Calculated properties

Q: What does r2SCAN+rVV10 give for a Cu-for-In substitution in zinc blende InP (F-43m) (remark: this charge state isn't settled)?
A: The Bader charge of the Cu atom (defect charge 0) is 0.39 e.

Task: estimate the r²SCAN result for the Cu interstitial in rutile GeO2.
Answer: Bader charge of the Cu atom (defect charge +3) 1.28 e, Bader charge of the Cu atom (defect charge +2) 1.15 e and Bader charge of the Cu atom (defect charge +1) 0.68 e